compound & case & theory & remark & difference in vacancy-mediated diffusion activation energy from Ru self-diffusion, taken as barrier difference less vacancy binding energy [eV] \\
\hline
Zr substituting for Ru in amorphous Ru₇₀Ta₃₀ & average over sites & PBEsol on r2SCAN geometries & the same calculation in r2SCAN missed its lab check; a learned potential made the glass; some hops differ from the host atom's; only 2 sites gave a value; sites were chosen for an easy hop of the host's atom & -1.36 \\
Sb substituting for Ru in amorphous Ru₅₀Ta₅₀ & average over sites & RPBE on r2SCAN geometries & the same calculation in r2SCAN missed its lab check; a learned potential made the glass; only 1 site gave a value; sites were chosen for an easy hop of the host's atom & -0.71 \\
Sb substituting for Ru in amorphous Ru₇₀Ta₃₀ & average over sites & r2SCAN & this method missed its lab check; a learned potential made the glass; only 2 sites gave a value; sites were chosen for an easy hop of the host's atom & -0.93 \\
Zn substituting for Ru in amorphous Ru₅₀Ti₅₀ & average over sites & RPBE on r2SCAN geometries & the same calculation in r2SCAN missed its lab check; a learned potential made the glass; sites were chosen for an easy hop of the host's atom & -0.18 \\